First-principles data

According to PBEsol ΔSCF on r²SCAN+rVV10 geometries, a C atom (in C6H8Ir; bonded to 2 H and 2 C; one of 2 alike) of the adsorbed product of the step O-H* + Ir(MeCp)(chd) → O-Ir(chd)* + MeCpH (chd = 1,3-cyclohexadiene) on α-cristobalite SiO2(101) with 4.9 single silanols per nm² (coverage 0.61 per nm²) (remark: not checked against measurements; the product may have lower forms) has a core-level C 1s binding-energy shift (relative to C bonded to 2 H and 2 C in gaseous Ir(MeCp)(chd)) of 0.43 eV.
According to r²SCAN ΔSCF on r²SCAN+rVV10 geometries, a C atom (in C6H15HfN2; bonded to 3 H and N; one of 2 alike) of the adsorbed product of the step O-Hf(NEtMe)3* → O-Hf(NEtMe)(NMeCHMe)* + HNEtMe (earlier: Hf(NEtMe)4 binds at O-H and loses NEtMe as HNEtMe) on hydroxylated m-HfO2(-111) slab with 2.3 singly coordinated and 2.3 bridge-bonded OH groups per nm² of surface (coverage 0.76 × 10¹⁴ cm⁻²) (remark: not checked against measurements; the product may have lower forms) has a core-level C 1s binding-energy shift (relative to C bonded to 3 H and N in gaseous Hf(NEtMe)4, a mean over 4 such atoms) of -0.23 eV, an initial-state part of the C 1s shift (relative to C bonded to 3 H and N in gaseous Hf(NEtMe)4, a mean over 4 such atoms) of 0.65 eV and a final-state (screening) part of the C 1s shift (relative to C bonded to 3 H and N in gaseous Hf(NEtMe)4, a mean over 4 such atoms) of -0.88 eV.